Computed values

Calculations on an In atom (bonded to 5 O at 2.05 to 2.27 Å) in amorphous InGaZnO4 (cooled at 3 K/ps) (defect-free, quenched sample 8) with HSE06 on r2SCAN geometries (remark: such values missed their lab check, which had only other elements; a learned potential made the glass) yield a quadrupole coupling C_Q of ¹¹⁵In of 400 MHz.